a largely disordered Ca3Nb/HfO2 stack, with 7 O/nm² at the interface was studied in r2SCAN (remark: a learned potential made the glass; this method failed its lab check), where its gate electrode EWF equals 3.287 eV.

Within r2SCAN, Al3Ga on amorphous HfSiO4 (remark: a learned potential made the glass; this method failed a lab check: effective work function on HfO₂) is found to have a gate electrode EWF of 4.024 eV.